* B5 P3 Sb2 (space group R3m, rhombohedral), (0001)-plane biaxial strain: +3%: HSEsol calculated lowest direct bandgap 1.474 eV
* Ba2PdCuP2 (space group Amm2): LDA (remark: doubtful) average DOS within approximately ±0.4 eV of the Fermi level 0.346 states/eV per atom